Calculated properties

K4BrClI2 [Cm], 1 + 1 superlattice; LDA; average distance from Cl to its 6 nearest neighbors 3.123 Å; average distance from Br to its 6 nearest neighbors 3.222 Å